Calculated properties

baddeleyite-type HfO2, Hf-site Si next to Hf-site Si, μ_tot(q = -1) = 1 μB, μ_tot(q = -2) = 0 μB / hybrid DFT (HSE06) (remark: one charge is never the lowest (negative U); such barriers missed their lab check, and real ones can be far lower) / electron capture barrier E_b (classical, CCD, initial charge state q = -1) 0.01 eV / activation barrier for capture of an electron at charge -1, Marcus model 0.01 eV
wurtzite GaN (P63mc), Mn on Ga's site next to Sn on Ga's site, net spin 4 μB at charge +1 and 5 μB at charge 0 / DD-r2SCAN (remark: such barriers missed their lab check, and real ones can be far lower) / electron capture barrier E_b (classical, CCD, initial charge state q = +1) 0.83 eV / activation barrier for capture of an electron at charge +1, Marcus model 0.98 eV / E_b (Marcus), hole capture, q = 0 0.17 eV